{"formula": "InGaZnO4 (amorphous, low density, 4.75 g/cm³)", "case": "O atom (bonded to 1 In, 1 Ga and 1 Zn; 3.56 Å from the defect) at an O vacancy holding two H (charge 0; as two H on metals; the missing O was bonded to 2 In, 1 Ga and 1 Zn; nearest metals In at 2.0 Å, Ga at 2.3 Å, In at 2.5 Å, Zn at 2.5 Å and Zn at 3.4 Å)", "xc": "HSE06 on r²SCAN geometries", "remark": "such values missed their lab check; a learned potential made the glass", "¹⁷O quadrupolar coupling constant C_Q [MHz]": 5.31}